bare Pd(111) surface, surface Pd atom (bonded to 9 Pd, and to N of the adsorbate; 0.3 Å above the adsorbate-free surface's top heavy atom; one of 3 alike) beside intact adsorbed HfCp(NMe2)3, surface concentration Γ = 0.95 nm⁻² / PBEsol ΔSCF on r2SCAN+rVV10 geometries (remark: its lab check passed, but had no case like this) / core-level Pd 3d5/2 binding energy (from the Fermi level, calibrated to one measured line) 335.39 eV / core-level Pd 3d5/2 binding-energy shift (relative to the substrate's own line) 0.31 eV